DFT results

We ran r²SCAN+SOC on the (110) Mg5ZnGa4 surface (P4/mmm) (4.7 Å film) and found that its electronic density of states near the Fermi level (within about 0.2 eV) is 0.327 states/eV per atom. When YbZnPb (P63mc) is calculated with r²SCAN (remark: doubtful), the electronic density of states near the Fermi level (within about 0.2 eV) is 0.961 states/eV per atom. When Nb3Ru4Cu (I4/mmm) is calculated with N12, the electronic density of states near the Fermi level (within about 0.2 eV) is 0.376 states/eV per atom. We ran r²SCAN+SOC on the (110) IrRh2Pt surface (P4/mmm) (7.6 Å film) and found that its electronic density of states near the Fermi level (within about 0.2 eV) is 1.441 states/eV per atom. When the (110) surface of HoNiBi (F-43m) (4.5 Å film) is calculated with v2-sregTM, the electronic density of states near the Fermi level (within about 0.2 eV) is 1.281 states/eV per atom, the spin polarization near the Fermi level is -80.50 % and the largest on-site spin moment is 3.793 μ_B. When the (110) YPdNiIn surface (F-43m) (7.0 Å film) is calculated with HSE06, the electronic density of states near the Fermi level (within about 0.2 eV) is 0.529 states/eV per atom. When BaAu2InSn (I-4m2) is calculated with TM, the electronic density of states near the Fermi level (within about 0.2 eV) is 0.481 states/eV per atom. When the (110) AuSn surface (P4/mmm) (4.9 Å film) is calculated with WC (remark: doubtful), the electronic density of states near the Fermi level (within about 0.2 eV) is 0.547 states/eV per atom. We ran HSE06 on a (110)-oriented film of Zr2MnRh (about 11 Å thick, with Ti for the outermost Mn) and found that its electronic density of states near the Fermi level (within about 0.2 eV) is 0.421 states/eV per atom, its spin polarization near the Fermi level is 4.16 % and its largest on-site spin moment is 1.443 μ_B. When Sc4HfN4 (R-3m) is calculated with PBEsol, the electronic density of states near the Fermi level (within about 0.2 eV) is 0.334 states/eV per atom, the modulus of rigidity (Hill average) is 102.3 GPa, the Hill-averaged Young's modulus is 254.0 GPa, the C11 is 375.0 GPa, the C12 is 86.22 GPa and the C13 is 68.49 GPa. When the (11-20) Ti3NbC2N2 surface (R3m) (7.6 Å film) is calculated with HSE06, the electronic density of states near the Fermi level (within about 0.2 eV) is 0.284 states/eV per atom. When the (110) Hf5MoFe4 surface (P4/mmm) (8.8 Å film) is calculated with PBEsol, the electronic density of states near the Fermi level (within about 0.2 eV) is 1.068 states/eV per atom, the spin polarization near the Fermi level is -19.47 % and the largest on-site spin moment is 1.022 μ_B. When the (10-10) FeCoSi surface (P-62m) (15.2 Å film) is calculated with r²SCAN, the electronic density of states near the Fermi level (within about 0.2 eV) is 0.525 states/eV per atom, the spin polarization near the Fermi level is -49.78 % and the largest on-site spin moment is 2.852 μ_B. We ran HSE06 on the (010) CoCuInBi surface (Pmc21) (5.5 Å film) and found that its electronic density of states near the Fermi level (within about 0.2 eV) is 0.233 states/eV per atom and its largest on-site spin moment is 1.917 μ_B. When the (110) Pd3NiCu2 surface (P4/mmm) (6.2 Å film) is calculated with HSE06, the electronic density of states near the Fermi level (within about 0.2 eV) is 0.195 states/eV per atom, the spin polarization near the Fermi level is -6.51 % and the largest on-site spin moment is 1.541 μ_B. When Sr2Ni4GeSi (P-3m1) is calculated with r²SCAN, the electronic density of states near the Fermi level (within about 0.2 eV) is 0.576 states/eV per atom. We ran LDA on the (110) PdAl surface (P213) (13.7 Å film) and found that its electronic density of states near the Fermi level (within about 0.2 eV) is 0.369 states/eV per atom. When the (10-10) surface of HfZr2Ru3 (P-3m1) (11.8 Å film) is calculated with HISS, the electronic density of states near the Fermi level (within about 0.2 eV) is 0.260 states/eV per atom. When the (100) CaCuAl surface (Pnma) (10.5 Å film) is calculated with r²SCAN, the electronic density of states near the Fermi level (within about 0.2 eV) is 0.405 states/eV per atom. We ran HSE03 on the (001) Pd6CuAl2 surface (Fmmm) (18.2 Å film) and found that its electronic density of states near the Fermi level (within about 0.2 eV) is 0.229 states/eV per atom. We ran BEEF-vdW on the (100) surface of Co5Cu2 (Immm) (6.2 Å film) and found that its electronic density of states near the Fermi level (within about 0.2 eV) is 1.067 states/eV per atom and its largest on-site spin moment is 1.875 μ_B. When the (100) NbPt6Ni2 surface (C2/m) (22.0 Å film) is calculated with PBEsol, the electronic density of states near the Fermi level (within about 0.2 eV) is 0.932 states/eV per atom. We ran r²SCAN on the (010) BaPdIn surface (C2/m) (4.7 Å film) and found that its electronic density of states near the Fermi level (within about 0.2 eV) is 0.548 states/eV per atom. We ran HSEsol on the (010) Ba3Ga2Ge2 surface (Immm) (10.0 Å film) and found that its electronic density of states near the Fermi level (within about 0.2 eV) is 0.528 states/eV per atom.